Simulation summary

* AlMe3 adsorbed on TiN(111), with a full layer of F in the places of the next N, molecular adsorbate, areal density 1.08 nm⁻²: rev-vdW-DF2 (remark: not checked against measurements; an idealized termination) Ead with ½ E(Al2Me6) as the gas-phase reference 0.02 eV
* one H2 molecule on free-standing graphene with a six-atom hole (one ring): r2SCAN+rVV10 (remark: r2SCAN+rVV10 missed its lab check on the few such cases measured; the molecule can also react with the sheet) physisorption energy E_phys (negative if exothermic) -0.045 eV
* AlMe2Cl adsorbed on bare tetragonal SrTiO3(001), SrO-ended, coverage 0.83 per nm², intact: HSE06-D3//r2SCAN+rVV10 (remark: not checked against measurements; the real surface's reconstruction is left out) E_ads (vs. ½ [AlMe2Cl]2) -3.22 eV
* adsorbed N atom on the Ta(110) surface, 1.6 N/nm², most stable site: RPBE on rescaled rev-vdW-DF2 geometries (remark: the same calculation in rev-vdW-DF2 missed its lab check on pure metals) adsorption energy of N relative to gas-phase NH3 − 3/2 H2 (negative = exothermic) -1.72 eV
* hydrogen-covered GaN(0001), reaction GaH(g) → GaH* (adsorption of a growth species), 3/4 ML H, 1.05 nm² supercell: RPBE//r2SCAN+rVV10 (remark: not checked against measurements) adsorption energy E_ads (negative if bound) -1.61 eV
* atomic C on the Si-terminated CoSi2(111) surface, 2.0 C atoms/nm², most stable site: rev-vdW-DF2 (remark: this method missed its lab check on pure metals; the thin clean slab is slightly more stable with its upper planes slid) reaction energy ΔE for CH4(g) + * → C* + 2 H2(g) (negative if exothermic) 3.23 eV
* AlMe2Cl adsorbed on Si(111), with one CH3 on each top Si atom, coverage 0.87 per nm², intact: r2SCAN+rVV10 (remark: not checked against measurements) E_ads (vs. ½ [AlMe2Cl]2) 0.24 eV
* AlCl3 adsorbed on α-quartz SiO2(10-10) with 7.6 vicinal silanols per nm², molecular adsorbate, areal density 0.76 nm⁻²: RPBE-D3//r2SCAN+rVV10 (remark: the same calculation in r2SCAN+rVV10 missed its lab check) adsorption energy using one-half the total energy of free Al2Cl6 as the zero -0.85 eV
* atomic P on the Cu(110) surface, 1.8 P atoms/nm², most stable site: r2SCAN+rVV10 on rescaled rev-vdW-DF2 geometries (remark: the same calculation in rev-vdW-DF2 missed its lab check on pure metals) adsorption energy of P relative to gas-phase PH3 − 3/2 H2 (negative = exothermic) -1.41 eV
* AlMe3 adsorbed on amorphous HfO2 with 6.7 F per nm², molecular adsorbate, areal density 0.84 nm⁻²: r2SCAN+rVV10 (remark: not checked against measurements; one small patch, and a learned potential made the glass; the surface is metastable, as it has a lower form) Ead with ½ E(Al2Me6) as the gas-phase reference -1.18 eV
* AlMe2Cl adsorbed on fluorinated wurtzite ZnO(10-10), with 11.9 F per nm², molecular adsorbate, areal density 0.75 nm⁻²: HSE06-D3//r2SCAN+rVV10 (remark: not checked against measurements; the surface is metastable, as it has a lower form; at best metastable, as a reacted form is lower in r2SCAN+rVV10; a bond of the surface opens) E_ads (vs. ½ [AlMe2Cl]2) -1.25 eV
* AlMe2Cl adsorbed on InP(100)-(2×2), ending in P dimers with one H each, coverage 0.72 per nm², intact: ωB97M-V//r2SCAN+rVV10 (remark: not checked against measurements; at best metastable, as a reacted form is lower in r2SCAN+rVV10) E_ads (vs. ½ [AlMe2Cl]2) -0.75 eV
* clean AlN(000-1)-(2×2) with Al adatoms, reaction GaCH3(g) → GaCH3* (adsorption of a growth species), surface supercell of 1.00 nm²: rev-vdW-DF2//r2SCAN+rVV10 (remark: not checked against measurements) adsorption energy E_ads (negative if bound) -2.26 eV
* AlCl3 adsorbed on Ge(111), with one Cl on each top Ge atom, coverage 0.80 per nm², intact: r2SCAN+rVV10 (remark: not checked against measurements) adsorption energy using one-half the total energy of free Al2Cl6 as the zero 0.35 eV
* adsorbed C atom on the Rh(110) surface, 1.6 C/nm², most stable site: r2SCAN+rVV10 on rescaled rev-vdW-DF2 geometries (remark: the same calculation in rev-vdW-DF2 missed its lab check on pure metals) reaction energy ΔE for CH4(g) + * → C* + 2 H2(g) (negative if exothermic) 1.22 eV
* atomic N on the Ru(10-10) surface, 1.4 N atoms/nm², most stable site: RPBE on rescaled rev-vdW-DF2 geometries (remark: the same calculation in rev-vdW-DF2 missed its lab check on pure metals) adsorption energy of N relative to gas-phase NH3 − 3/2 H2 (negative = exothermic) 0.46 eV
* AlMe2Cl adsorbed on fluorinated anatase TiO2(001), with 4.7 terminal F per nm², coverage 0.78 per nm², intact: ωB97M-V//r2SCAN+rVV10 (remark: not checked against measurements; the real surface's reconstruction is left out) E_ads (vs. ½ [AlMe2Cl]2) -0.88 eV
* clean β2(2×4)-reconstructed GaAs(001), reaction P2(g) → P2* (adsorption of a growth species), surface supercell of 2.55 nm²: RPBE//r2SCAN+rVV10 (remark: not checked against measurements) adsorption energy E_ads (negative if bound) -0.47 eV
* one H2 molecule on free-standing pristine monolayer h-BN: HSE06-D3(BJ) on r2SCAN+rVV10 geometries (remark: r2SCAN+rVV10 missed its lab check on the few such cases measured) physisorption energy E_phys (negative if exothermic) -0.056 eV
* surface-bound F atom on a slab of RhAl(110) with Al and Rh in the top layer, 1.3 F/nm², most stable site: r2SCAN+rVV10 on rescaled rev-vdW-DF2 geometries (remark: the same calculation in rev-vdW-DF2 missed its lab check on pure metals; has an imaginary mode, so a lower structure may lie near) adsorption energy (F taken from gaseous HF minus ½ H2, negative if exothermic) -0.95 eV
* AlMe2Cl adsorbed on bare tetragonal W2N(001), of the β-Mo2N type, molecular adsorbate, areal density 0.68 nm⁻²: r2SCAN+rVV10 (remark: this method missed its lab check; the surface is metastable, as it has a lower form) E_ads (vs. ½ [AlMe2Cl]2) -2.49 eV
* AlMe3 adsorbed on hydroxylated bixbyite In2O3(111), with 3.4 bridging OH per nm², molecular adsorbate, areal density 0.56 nm⁻²: HSE06-D3//r2SCAN+rVV10 (remark: not checked against measurements; at best metastable, as a reacted form is lower in r2SCAN+rVV10) Ead with ½ E(Al2Me6) as the gas-phase reference -1.71 eV
* β-Si3N4(0001) surface bearing 6.0 NH2 and 6.0 NH per nm², with adsorbed AlCl3, molecular adsorbate, areal density 0.67 nm⁻²: r2SCAN+rVV10 (remark: not checked against measurements) adsorption energy using one-half the total energy of free Al2Cl6 as the zero -1.68 eV
* adsorbed BH3 on the clean (001) surface of C54-TiSi2, molecular adsorbate, areal density 0.64 nm⁻²: rev-vdW-DF2 (remark: not checked against measurements; the slab relaxes otherwise than in r2SCAN+rVV10; may include a relaxation of the slab itself; the thin slab distorts; the surface is metastable, as it has a lower form; a bond of the surface opens) adsorption energy using one-half the total energy of free B2H6 as the zero -1.08 eV